PBEsol at r²SCAN's lattice predicts that a Si_Ga-Fe_Ga pair in gallium nitride (GaN) (charge state 0, C1 symmetry) has an average distance between the defect Si atom and 4 neighboring N atoms of 1.785 angstrom.